DFT (r2SCAN) predicts that an O atom (bonded to 4 In; 3.08 Å from the defect) at interstitial H (charge -1; as H on metal; nearest metals In at 1.9 Å, In at 2.1 Å, In at 2.9 Å, In at 3.3 Å and In at 3.4 Å) in amorphous In2O3 (remark: not checked against measurements; a learned potential made the glass; usually not the lowest form at this charge; without the cell's charged background, about 0.2 eV higher per unit of positive charge; with the core hole its sign may differ) has an initial-state O 1s binding energy relative to the average for oxygen in the defect-free film of -0.05 eV and an O 1s binding energy shift in the initial-state approximation, relative to the same atom without the defect of 0.06 eV. DFT (r2SCAN) gives C on O's site with added H near the interface of amorphous SiO2 on amorphous InGaZnO4 (1.2 Å into the amorphous SiO2 from interface 1) (remark: one site in one model; includes a wider rearrangement of the stack; an unsure charge correction; its depth differs with its charge; the passivant doesn't stay bonded at the defect; not checked against measurements) an energy required to remove the H atom to a free atom, with the Fermi level at the VBM of amorphous InGaZnO4 of 3.60 eV. hybrid DFT (HSE06) gives Mg on Si's site in 3C-SiC in F-43m (3C polytype, charge +1, spin 3/2, about Td symmetry, nucleus: Si with 4 C at 1.86 to 1.89 Å, 1.86 Å from the atom with the most spin, mean of 12 alike) an atomic spin population (Voronoi partitioning) of 0.003 electrons, a PAW-sphere s spin population of the atom of -0.003 electrons, an atomic p spin population ρ_p (PAW sphere) of -0.004 electrons and an atomic d spin population ρ_d (PAW sphere) of 0.009 electrons. HSE06-D3(BJ) on r2SCAN+rVV10 geometries gives an isolated fluorine atom on freestanding graphene with a one-ring, six-atom nanopore whose 6 rim carbons are replaced by oxygen (remark: barely checked against measurements) a binding energy at the most stable site (relative to the free atom, positive if bound) of 2.20 eV, an adsorption energy referenced to ½ F2, at the deepest site of -1.44 eV and a relative stability vs an adatom on the pristine sheet at the deepest site (negative = more stable) of -0.96 eV. DFT (r2SCAN) predicts that a Ga atom (with a share of the trapped electrons; neighbours O at 1.89, 2.02, 2.10 and 2.10 Å; nearest metal Ga at 2.54 Å; 1.51 Å from the defect) at an O vacancy holding one H (charge -1; as H on metal; the missing O was bonded to 3 Ga; nearest metals Ga at 1.4 Å, Ga at 1.5 Å, Ga at 2.6 Å, Ga at 2.8 Å and Ga at 3.4 Å) in amorphous Ga2O3 (remark: not checked against measurements; a learned potential made the glass; the structure isn't a minimum in HSE06; metals trap two of the electrons; without the cell's charged background, about 0.2 eV higher per unit of positive charge; with the core hole its sign may differ) has an initial-state Ga 1s binding energy relative to the average for gallium in the defect-free film of 0.01 eV and a Ga 1s binding energy shift in the initial-state approximation, relative to the same atom without the defect of -0.07 eV. harmonic transition-state theory on RPBE//rev-vdW-DF2 gives the elementary step CH3CH2C(O)CHCCCH* + * → CH2CH2C(O)CHCCCH* + H* on Ir(100) a log10 k_fwd (s⁻¹) at 200 °C of 6.5, a log10 k_fwd (s⁻¹) at 300 °C of 7.5, a log10 k_fwd (s⁻¹) at 400 °C of 8.3 and a log10 of the reverse rate constant in s⁻¹ at 300 °C, per site at unit coverages of 6.1. PBEsol on HSE06 geometries predicts that a lanthanum–carbon defect pair (La_Hf–C_O) in m-HfO2 (charge -2, spin 1/2, on the O site with 4 Hf at a mean 2.20 Å, about C1 symmetry) has a sum of C atomic spin populations of 0.65 electrons, a sum of Hf atomic spin populations of 0.07 electrons, a sum of La atomic spin populations of 0.09 electrons and a sum of O atomic spin populations of 0.19 electrons. rev-vdW-DF2 with HSE06 band edges predicts that scandium replacing bismuth (Sc_Bi) in paraguanajuatite (Bi2Se3) (with the pure elements as reservoirs) (remark: not checked against measurements) has a formation energy ΔE_f with the Fermi level at the center of the bandgap of -3.20 eV and a most stable charge state with the Fermi level at midgap of 0.00 e. rev-vdW-DF2 gives the band of the Si-O stretch of OH bonded to Si (mixed with the motion of the slab's own bonds; one mode per cell) at the reacting site before the step La-O-H* + Hf(NMe2)4 → La-O-Hf(NMe2)3* + HNMe2 (earlier: LaCp3 binds at O-H and loses Cp as CpH, then H2O replaces the grafted group's Cp with OH, releasing CpH (twice)) on alpha-cristobalite SiO2 (101) surface carrying 4.9 × 10¹⁴ single silanols/cm² (1.6 nm² cell) (remark: other bonds also changed, which the equation doesn't show) a mean bond length ⟨r⟩ of the stretching bonds of 1.630 Å. HSE06 on r2SCAN geometries gives a hydroxyl's O at interstitial H (charge -1; with two electrons trapped on metals) in InGaZnO4 in the amorphous phase (remark: such values missed their lab check; a learned potential made the glass; some sites may ionize in a larger cell; some sites aren't minima in HSE06; most sites include a lasting rearrangement of the glass; most sites are probably less stable than at charge +1) an average magnitude of C_Q = e²qQ/h for ¹⁷O across 64 sites of 5.78 MHz, a minimum absolute nuclear quadrupole coupling constant C_Q of oxygen-17 among 64 sites of 4.00 MHz, a largest absolute ¹⁷O quadrupole coupling constant C_Q among 64 sites of 7.53 MHz, a site-to-site variation in the absolute ¹⁷O quadrupole coupling constant C_Q (1σ, 64 sites) of 0.86 MHz and a size of the quadrupole coupling C_Q of ¹⁷O, mean over the 5 sites where it's bonded to 2 Ga of 6.41 MHz. DFT (r2SCAN) predicts that cleavage through a sheet of Ag on Cu sites in the (111) plane of Cu in Fm-3m (18.09 Ag per nm² or 1 per primitive cell of the plane, neutral cell, cut between atomic planes 2.06 Å apart) has a decohesion energy without relaxation at a separation of 2.2 Å beyond the equilibrium interplanar spacing of 1.934 J m-2 and an energy per unit area to pull the two halves far apart without relaxation of 2.115 J m-2. DFT (r2SCAN) gives molybdenum interstitial in amorphous Ta3N5 (Fermi level at mid-gap) (remark: not checked against measurements; a learned potential made the glass) a ground-state charge state of 6 e. DFT (r2SCAN) gives Br on O's site in ferroelectric LiNbO3 in R3c an unpaired-spin count for q = +7 of 0.0, an unpaired-spin count for q = +5 of 0.0, an unpaired-spin count for q = +1 of 0.0 and an unpaired-spin count for q = 0 of 1. DFT (r2SCAN) gives interstitial C near the interface of amorphous Al2O3 on amorphous InGaZn4O7 (2.0 Å into the amorphous Al2O3 from interface 2, bonded to 1 Al + 2 O at charge +2, bonded to 2 Al + 1 O at charge 0) (remark: one site in one model; one charge is only metastable; includes a wider rearrangement of the stack; not converged with the cell's size; the same calculation in HSE06 missed its lab check) a defect level (+2/+1) above E_V of a-InGaZn4O7 of 3.10 eV and a defect level (+2/0) above E_V of a-InGaZn4O7 of 2.45 eV. hybrid DFT (HSE06) predicts that S on N's site next to a vacancy of Ga in wurtzite GaN in P63mc (net spin 3 μB at charge +1 and 2 μB at charge 0, in a metastable form at charge 0) (remark: the spin is unsure; such energies were too low in their lab check) has a vertical photoluminescence energy for electron capture at charge +1 of 1.48 eV, a vertical photoionisation energy for electron release from charge state 0 of 2.66 eV, a vertical luminescence energy for valence-band hole capture, initial defect charge 0 of 0.56 eV and a Franck-Condon photoionization energy for hole release from charge +1 of 1.73 eV. hybrid DFT (HSE06) predicts that Au on Sb's site in rhombohedral Sb2Te3 in R-3m (remark: this charge state isn't settled) has a nearest-neighbor Au-Te distance (charge state -2) of 2.67 Å and an off-center displacement of Au (charge state -2) of 1.25 Å.